compound  symmetry  system  theory  remark  result
Mn$_2$FeCo(100) slab  I-4m2, No. 119  3.5 Å slab  DFT-HSE06  -  work function Φ 3.37 eV
rock-salt AmP(001) slab  -  8.4 Å slab  DFT (LDA)  -  calculated band gap 0.00 eV
Ba3Sr5Ti8O24  P4/mmm  neutral Ti-on-Sr antisite (site 2 of 4), 40-atom cell  rSCAN  -  total magnetization of the cell 2 μ_B; largest local spin magnetic moment μ$_{spin}$ 1.661 μ_B
InAlAsSb  Cm  neutral Sb vacancy (site 4 of 4), 32-atom cell, from the pure elements  rSCAN  doubtful: it includes the strain energy of another functional's geometry  energy of formation 2.47 eV